Computed values

Task: estimate the HSE06 on r²SCAN geometries result for an O atom (bonded to 2 In and 1 Ga; 3.19 Å from the defect) at an O vacancy holding two H (charge +2; as one H on metal and a hydroxyl; the missing O was bonded to 3 In and 1 Ga; nearest metals In at 2.2 Å, In at 2.2 Å, In at 2.3 Å, Ga at 2.4 Å and In at 3.1 Å) in amorphous In-Ga-Zn-O (In:Ga:Zn = 4:1:1) (remark: such values missed their lab check; a learned potential made the glass).
Answer: ¹⁷O quadrupole coupling constant (C_Q) 5.24 MHz

Task: estimate the LAK on r²SCAN geometries result for an O atom (bonded to 2 In, 1 Ga and 1 Zn; 3.35 Å from the defect) at an O vacancy holding one H (charge +1; as H on metal; the missing O was bonded to 1 In, 1 Ga and 1 Zn; nearest metals Zn at 1.7 Å, In at 2.1 Å, Ga at 2.5 Å, Ga at 3.0 Å and Zn at 3.6 Å) in amorphous In-Ga-Zn-O (In:Ga:Zn = 2:1:1) (remark: such values missed their lab check; a learned potential made the glass; includes a lasting rearrangement of the glass).
Answer: ¹⁷O quadrupole coupling constant (C_Q) -2.59 MHz

Q: What does r²SCAN with semicore states give for an O atom (bonded to 2 In and 2 Zn at 2.01 to 2.16 Å) in amorphous oxide of In and Zn in the atomic ratio 1:3 (undefected host, quenched structure no. 3) (remark: such values missed their lab check; a learned potential made the glass)?
A: The ¹⁷O quadrupole coupling constant (C_Q) is -2.05 MHz.

Q: What does r2SCAN give for an O atom (bonded to 1 In, 1 Ga and 1 Zn at 1.83 to 2.06 Å) in a-InGaZnO4 (cooling rate 3 K/ps) (undefected host, quenched structure no. 3) (remark: such values missed their lab check; a learned potential made the glass)?
A: The ¹⁷O quadrupole coupling constant (C_Q) is 4.82 MHz and the η_Q is 0.40.